Computed values

Q: What does MACE-MPA-0+D3(BJ) (machine-learned potential) give for InGaSeTe (space group P3m1) (under biaxial strain of -1% in the (0001) plane)?
A: The ΔE vs. the undeformed cell is 1.416 meV atom⁻¹ and the half-trace of the in-plane stress tensor (compression negative) is -0.774 GPa.

Task: estimate the PBEsol+D3(BJ) result for spinel GeSi₂N₄.
Answer: mean atomic volume 8.7 Å³/atom

Task: estimate the DFT (PBEsol) result for the La-Y compound LaY (space group P4/mmm) (remark: doubtful).
Answer: mean atomic volume 32.8 Å³/atom

Q: What does r2SCAN+D3(BJ) give for Ba₂InO₃Br (space group P4/nmm) ((001) in-plane biaxial strain of +2%, no out-of-plane cell relaxation)?
A: The ΔE vs. the undeformed cell is 9.052 meV atom⁻¹ and the half-trace of the in-plane stress tensor (compression negative) is 3.455 GPa.

Task: estimate the optPBE-vdW result for the La-Ru compound LaRu₂ (space group Fd3̄m) (at the lattice parameters of LaCo₂).
Answer: DOS near EF (about ±0.2 eV) 1.290 states/eV per atom

Q: What does DFT (PBEsol) give for the Ba-Sr-Na compound Ba₂SrNa (space group F4̄3m)?
A: The bulk modulus is 8 GPa.

Q: What does PET-OMAD-S (machine-learned potential) give for the Ba-Rh-Sn compound BaRh₂Sn (space group R3̄m) (uniaxial [0001] strain of +1.5%)?
A: The lowest optical-branch frequency at the BZ center (negative for an imaginary mode) is 62.19 1/cm.

Task: estimate the HSE06 hybrid DFT result for Rb2MnF4 (space group I4/mmm).
Answer: highest Gamma-point phonon wavenumber of the calculated cell 460.3 1/cm

Q: What does r2SCAN meta-GGA give for CaMg2Te3 (space group P-3m1)?
A: The mean atomic volume is 28.3 Å³/atom.

Q: What does HISS give for Zr₂AlC MAX phase?
A: The calculated band gap is 0.00 eV.

Task: estimate the r2SCAN meta-GGA result for tantalum silicide (TaSi) (space group P2₁3).
Answer: lattice parameter a 5.019 Å, density ρ 10.98 g cm⁻³ and mean nearest-neighbour (NN) spacing 2.544 Å

Task: estimate the r2SCAN meta-GGA result for SrGeF6 (space group Fm-3m).
Answer: lattice parameter a 8.411 Å, density ρ 3.062 g cm⁻³ and mean nearest-neighbour (NN) spacing 1.875 Å